Calculated properties

luzonite Cu3AsS4, Te incorporated on the As sublattice, on 1 of 5 sublattice sites by DFT-r2SCAN => lattice parameter a 5.291 Å, lattice parameter c 10.57 Å, doped-site bond distance d_avg, averaged over the 4 nearest neighbours 2.546 Å, change in average atomic volume 2.050 %
scandium iron indium germanide (Sc3FeIn3Ge2) (P-62m, #189) by DFT-PBEsol => lattice parameter a 7.026 Å, lattice parameter c 3.977 Å, density 6.647 g cm⁻³, average distance from each atom to its closest neighbor 2.703 Å, separation of the closest pair of atoms 2.631 Å
IrCo3Ag3Cu (P-4m2) by DFT-PBEsol => lattice parameter a 3.853 Å, lattice parameter c 7.219 Å
Cd5CuZnSTe6 (P1, #1), well-separated dopants by DFT-r2SCAN => lattice parameter a 7.694 Å, b-axis length 8.807 Å, lattice parameter c 14.14 Å, minimum Cu–Cu separation 7.579 Å
AlPS3Se (P1, #1) by DFT-r2SCAN => lattice parameter a 5.641 Å, b-axis length 5.745 Å, lattice parameter c 5.914 Å
hafnium silicide (Hf5Si3) (P63/mcm, #193), Cu incorporated on the Si sublattice, on 1 of 12 sublattice sites by DFT-r2SCAN => lattice parameter a 7.854 Å, lattice parameter c 5.503 Å, doped-site bond distance d_avg, averaged over the 11 nearest neighbours 2.882 Å, change in average atomic volume 0.100 %
ordered Sc0.5Ga0.5N (P3m1, #156) by DFT-r2SCAN => lattice parameter a 3.372 Å, lattice parameter c 5.268 Å
Si6CSn4Ge (P1, #1) by DFT-r2SCAN => lattice parameter a 5.636 Å, b-axis length 6.892 Å, lattice parameter c 8.016 Å
Po3Bi2 (R-3m, #166) by r2SCAN+D3(BJ) => lattice parameter a 4.500 Å, lattice parameter c 31.40 Å, density 9.452 g cm⁻³, average distance from each atom to its closest neighbor 3.187 Å, average layer spacing d_avg 10.47 Å
vanadium tungsten chromium boride (VW3Cr2B4) (C2, #5) by DFT-r2SCAN => lattice parameter a 8.125 Å, b-axis length 8.144 Å, lattice parameter c 3.105 Å
Cu2ZnSnS4 (I-42m), Mn substituting for Cu, 1 in 8 by DFT-r2SCAN => lattice parameter a 5.450 Å, lattice parameter c 10.90 Å, doped-site bond distance d_avg, averaged over the 4 nearest neighbours 2.397 Å, change in average atomic volume 2.200 %
ordered Mg0.25Zn0.75Se0.25Te0.75 (Cm, #8) by DFT-PBEsol => lattice parameter a 15.81 Å, b-axis length 4.261 Å, lattice parameter c 7.402 Å
HCoOCl (P63mc) by DFT-r2SCAN => lattice parameter a 3.360 Å, lattice parameter c 10.26 Å
ruthenium iron phosphide (RuFeP4) (P2/m, #10) by DFT-r2SCAN => lattice parameter a 5.023 Å, b-axis length 2.820 Å, lattice parameter c 5.771 Å, density 5.704 g cm⁻³, average distance from each atom to its closest neighbor 2.261 Å, β (conventional cell) 90.04 degrees
enargite-type Cu3PS4, Si incorporated on the P sublattice, on 1 of 8 sublattice sites by DFT-r2SCAN => lattice parameter a 7.218 Å, b-axis length 6.295 Å, lattice parameter c 6.048 Å, doped-site bond distance d_avg, averaged over the 4 nearest neighbours 2.139 Å, change in average atomic volume 0.218 %
coloradoite (HgTe), Sb incorporated on the Hg sublattice, 6.25% Sb doping by DFT-r2SCAN => lattice parameter a 6.623 Å, doped-site bond distance d_avg, averaged over the 4 nearest neighbours 2.999 Å, change in average atomic volume 2.055 %